Simulation summary

crystal; symmetry; method; remark; net magnetization [μB/atom]
CrSeS; Imma; r²SCAN; -; 0.8
RbK2GaO(O2)2; Cmc21; r²SCAN; -; 0.0
Be3TeSe2; P61, hexagonal; r2SCAN+rVV10; -; 0.0
BiScO4; P-1, triclinic; r2SCAN+rVV10; -; 0.0
Hf2Ta2Pb2C3; R-3m, rhombohedral; r²SCAN; -; 0.0
KAcO2; R-3m, rhombohedral; r²SCAN; -; 0.0
ScHf3N4Te2; P-3m1, trigonal; r²SCAN; -; 0.0
RbAgZrSeS2; Cmcm, orthorhombic; r²SCAN; -; 0.0
Zr3AsSe; Pnma, orthorhombic; r²SCAN; -; 0.0
Hf3BN; R-3m, rhombohedral; r²SCAN; -; 0.0
MnCo3Ga4; Im-3m, cubic; OFR2; the magnetic order is undecided; 0.1
RuTe2 (ruthenium ditelluride); Pa-3, cubic; r2SCAN+rVV10; -; 0.0
Sr7Sn23Sb2O32; P1, triclinic; HSEsol; -; 0.0
SrCo2O4; Pmmn; HSE; -; 0.0
Na3Y3HgO7; R3, rhombohedral; HSE; -; 0.0
K2La5In2Te6; P-3m1, trigonal; GGA-PBEsol; -; 0.0
La2Bi; I4/mmm, tetragonal; r2SCAN+rVV10; -; 0.3
Ba6Ta5O18; R-3m, rhombohedral; r²SCAN; -; 0.0
Ta4SnB4; Immm, orthorhombic; r²SCAN; -; 0.0
TlZnScSe3; R3m; HSE; -; 0.0
Zr3N4 (trizirconium tetranitride); P21/m, monoclinic; GGA-PBEsol; -; 0.0
YBiO4; I41/amd; r²SCAN; -; 0.0
TaW2Si; P4/nmm, tetragonal; r²SCAN; -; 0.0
Zr8Pb2C7; R-3m, rhombohedral; GGA-PBEsol; -; 0.0